Task: estimate the RPBE//r²SCAN+rVV10 result for the reaction ZrI2* + F* + HI(g) → ZrI3* + HF(g) at a top Zr atom (originally bonded to 6 F; already out on the surface, 6.4 Å from its lattice site) on m-ZrO2(-111) fluorinated to 18.0 F per nm² (1.33 nm² supercell with the surface rebuilt) (remark: not checked against measurements; a state may be metastable; the surface has many rebuilt forms, and lower ones may exist; the surface is metastable, as it has a lower form).
Answer: reaction energy of ligand uptake 0.54 eV